PBEsol gives SrZn2 [P6/mmm] a magnetic moment per atom of 0.00 μB/atom.
r2SCAN, at 0 K, by one route predicts that BeBiO₂F [P4mm, tetragonal] has a P_sp of 165.3 μC/cm².
HSE06 predicts that Ti₂CaBaO₆ [R3, rhombohedral] has a theoretical min. direct gap of 4.22 eV.
r2SCAN predicts that GaBAs₂ [I4̄2d, tetragonal] has an E_form of -0.17 eV/atom.
phonons alone in r2SCAN, at 300 K gives AlZnIr₂ [Fm3̄m, cubic] an electron λ_mfp (300 K, r2SCAN) of 40.8 nm.
r2SCAN, from the optical spectrum gives Nb7Mo2Pd [R-3m] (wavelength: 633, thickness: 10) a Drude plasma frequency of 4.48 eV.
r2SCAN predicts that Na₂CO₃ [C2/c, monoclinic] has a crystal density of 2.08 g/cm3, an energy above the lowest-energy combination of other phases of 45 meV atom⁻¹ and a cohesion energy of 4.88 eV/atom. In experiments on Na2CO3 (C2/m), the density is 2.539 g/cm³ and the cohesive energy is 2809.5 kJ/mol (298 K).
r2SCAN predicts that In3O3(BO3) [P63/m] has an E_form of -1.96 eV/atom.
HSE06 gives chalcopyrite GaCuSe₂ a theoretical bandgap of 1.36 eV. In the lab, it shows a band gap of 1.6 eV.
r2SCAN+rVV10 predicts that Bi4HgSe7 [C2/m] has an E_form of -0.39 eV/atom.
PBEsol predicts that NiPa [Cmcm, orthorhombic] has a phonon-limited electrical resistivity at 300 K in the lowest-resistivity direction of 19.73 uOhm cm, an electrical resistivity anisotropy ratio (max/min) of 1.52, a phonon-limited electrical resistivity at 77 K from the Ziman formula of 4.87 uOhm cm, a phonon-limited (1/ρ)(dρ/dT) at T = 300 K of 0.34 % per K, a τ_Drude(300 K) of 8.9 fs and a ħω_p (PBEsol) of 4.87 eV.
r2SCAN+rVV10 gives ZnIn2S4 [P3m1] a m_e* of 0.18 m0.